Simulation summary

[HSE06 on r2SCAN geometries] indium gallium oxide (amorphous, 2 In per 1 Ga), O atom (bonded to 3 In; 3.76 Å from the defect) at interstitial H (charge +1; as a hydroxyl; nearest metals In at 2.5 Å, In at 2.5 Å, In at 2.8 Å, In at 3.0 Å and In at 3.1 Å) (remark: such values missed their lab check; a learned potential made the glass): quadrupole coupling C_Q of ¹⁷O = 5.95 MHz
[RPBE] lone Pb ad-atom on Pd(111) (remark: the same calculation in r2SCAN+rVV10 missed its lab check on barriers; the slab's magnetism may be an artefact): hopping diffusion barrier in the easiest direction = 0.098 eV
[r2SCAN+rVV10] polar orthorhombic (Pca21) ZrO2 with Nd on 6.25% of the cation sites and compensating vacancies on 1.56% of the O sites, (001) growth plane, -2% biaxial strain, disorder represented by a single quasi-random Zr30Nd2O63 supercell (remark: not checked against measurements): mean static permittivity (at fixed strain) = 25.0, static permittivity normal to the film (at fixed strain) = 29.9, mean optical permittivity = 5.02, static permittivity along the long axis a (at fixed strain) = 20.5, static permittivity along b (at fixed strain) = 24.5, static permittivity along the polar axis c (at fixed strain) = 29.9
[DFT (r2SCAN)] Zr diffusion in bulk fcc Al (remark: this method missed its lab check): activation energy including any defect formation = 1.91 eV
[r2SCAN+rVV10] amorphous Si3N4 surface terminated with 4.3 NH2 and 4.3 NH per nm², etch step (*N)SiF3 + HF(g) + NH3(g) → *NH + NH3(g) + SiF4(g) (HF breaking the last Si-N back bond, with NH3 as the proton's relay; once the site has reacted with 2 HF), at the Si atom initially coordinated to three F at 1.57, 1.58 and 1.59 Å and one N at 1.68 Å, breaking the 1.68 Å bond, 1.16 nm² supercell (remark: one patch of a glass that a learned potential made; one site of one small amorphous model; the reference surface relaxed to a lower form; the surface is metastable, as it has a lower form): zero-point correction to the activation barrier (from the adsorbed state) = -0.03 eV, zero-point correction to the transition-state energy (relative to the separated reactants) = 0.12 eV, zero-point correction to the co-adsorption energy of both molecules before reaction = 0.15 eV
[LAK on r2SCAN geometries] amorphous In-Ga-Zn oxide (In:Ga:Zn = 3:2:1), Ga atom (bonded to 4 O; 3.13 Å from the defect) at an O vacancy holding one H (charge -1; as H on metal; the missing O was bonded to 1 In, 1 Ga and 1 Zn; nearest metals In at 1.7 Å, Ga at 1.8 Å, Ga at 2.7 Å, Ga at 3.1 Å and In at 3.7 Å) (remark: such values missed their lab check; a learned potential made the glass; metals trap two of the electrons, and in HSE06 such forms are almost never as stable as charge +1; includes a lasting rearrangement of the glass): quadrupole coupling C_Q of ⁷¹Ga = 19.0 MHz
[harmonic transition-state theory on optB88-vdW//rev-vdW-DF2] Br loss from SiBr2* to give SiBr* and Br* on the Si-terminated (10-12) facet of NbSi2 already carrying 15.6 Si adatoms per nm², cell cross-section 1.53 nm^2 (remark: the same calculation in rev-vdW-DF2 missed its lab check on clean surfaces' barriers; the surface itself rearranges; the layer rearranges into a lower form than its reference; an adsorbed state may be short-lived; the layer has a lower arrangement that the search missed; the layer is metastable): log10 of the backward rate constant in s⁻¹ (300 °C, per site at unit coverages) = 11.9
[r2SCAN ΔSCF on HSE06 geometries] Al2O3 on 4H-SiC(0001), Al atom (bonded to 5 O at 1.82 to 2.01 Å; 1.7 Å from the defect's centre; 1.9 Å into the amorphous Al2O3 from the interface at the C face (000-1) of 4H-SiC) at an O vacancy (charge +2; 2.1 Å into the amorphous Al2O3 from the interface at the C face (000-1) of 4H-SiC) in a stack (remark: atoms' shifts narrowly missed their lab check; one small model of the interface; includes a wider rearrangement of the stack; the frozen core made Al's shifts 12% off in test molecules): core-level Al 2p binding-energy shift (relative to the same atom without the defect) = 1.30 eV
[r2SCAN+rVV10] non-crystalline GeS2, one triplet O2 molecule, deepest energy well in a single cell, centered 3.28 Å from the closest atom of the undisturbed matrix, with a closest contact of 3.15 Å between O and S (remark: not checked against measurements; a learned potential made the glass; the search can miss sites where the gas takes an electron or reacts): solution energy (from the free gas, negative if bound) = -0.26 eV, zero-point correction to the solution energy = 0.02 eV
[r2SCAN on HSE06 geometries] rutile tin dioxide (P42/mnm), substitutional Y impurity at the Sn site (YSn), charge +1, spin 1, about C2v symmetry, nucleus: O with 2 Sn at 2.04 Å and 1 Y at 2.18 Å, 3.01 Å from the atom with the most spin, mean of 2 alike: net spin on the atom (in its Voronoi cell) = 0.045 electrons
[r2SCAN+rVV10] isolated O atom adsorbed on the basal plane of single-layer 1T-HfS2 (remark: this method missed its lab check on barriers; the adatom is metastable, as it's lower once it enters or rearranges the surface; it may sink or react before it hops): hopping diffusion barrier in the easiest direction = 1.544 eV
[DFT (PBEsol)] perovskite BaZrO3 with 1 Ba for Zr and 1 O vacancy in 8 formula units, lowest arrangement found, stress-free, space group P1, pseudocubic axes a ≤ b ≤ c, single domain at 0 K and fixed strain (remark: not checked against measurements; the cell is polar, so this may be a frozen ferroelectric's response): permittivity between fields of ±1 MV/cm (along c) = 48.4, polarization induced by 1 MV/cm (along c, in the stiffer sense) = 3.89 μC/cm², energy density stored at 1 MV/cm (along c, in the stiffer sense) = 1.91 J/cm³, polarization induced by 1 MV/cm (along c, in the softer sense) = 4.50 μC/cm², energy density stored at 1 MV/cm (along c, in the softer sense) = 2.32 J/cm³
[RPBE//rev-vdW-DF2] adsorbed (CH3)2NNH2 splitting into adsorbed N(CH3)2 and NH2 on Ir(111) predosed with 1.9 (EtCp) per nm², cell cross-section 1.61 nm^2: activation barrier from the adsorbed reactant = 0.37 eV
[HSE06 on r2SCAN geometries] interstitial Pt impurity in hydrogenated silicon carbonitride dielectric (amorphous SiCN:H, [H] = 39 at.%), q = 0, average of the lowest-energy sites of the cells (remark: not checked against measurements; the glass is a bond-switching model): solution energy (against a free Pt atom) = -4.40 eV
[DFT (r2SCAN)] amorphous In-Ga-Zn oxide (In:Ga:Zn = 1:2:1), Ga atom (bonded to 4 O; 3.64 Å from the defect) at an O vacancy holding two H (charge +2; as one H on metal and a hydroxyl; the missing O was bonded to 2 Ga and 1 Zn; nearest metals Ga at 1.6 Å, Zn at 2.7 Å, Ga at 2.8 Å, Ga at 2.8 Å and Ga at 3.1 Å) (remark: such values missed their lab check; a learned potential made the glass; the sign means little, as η is near 1): quadrupole coupling C_Q of ⁷¹Ga = -18.8 MHz, field-gradient asymmetry η = 0.92
[PBEsol on rescaled r2SCAN geometries] Ta2Si (ditantalum silicide) (I4/mcm), free-standing [001] NW (diameter 0.98 nm), wire stoichiometry Ta16Si8, 24 atoms in the 1D unit cell (remark: not checked against measurements; partly reconstructed from the ideal cut): excess energy over the bulk crystal (0 K) = 1.258 eV/atom, excess energy per nominal surface area (0 K) = 3.12 J/m²